First-principles data

dissociative electron attachment to gas-phase Si2HCl5 yielding Si(SiCl3)Cl2⁻ + H (parent molecule: pentachlorodisilane) was studied in ωB97M-V//ωB97X-D3(BJ) (remark: not checked against measurements), where its thermochemical threshold at 0 K equals 0.52 eV.